Formula & Symmetry & Functional & Result \\
\hline
PaHg & #187 & r²SCAN & 6d-projected local density of states at the Fermi level per eV per protactinium atom 0.63; 5f-projected local density of states at the Fermi level per eV per protactinium atom 1.99; 5d-projected local density of states at the Fermi level per eV per mercury atom 0.028 \\
AcCoH$_6$ & #166 & r2SCAN + spin-orbit coupling & VB spin splitting 0.00 meV; k-linear spin-splitting coefficient of the valence band 0.00 eV Å; CB spin splitting 0.00 meV; conduction-band spin-splitting coefficient α 0.00 eV Å \\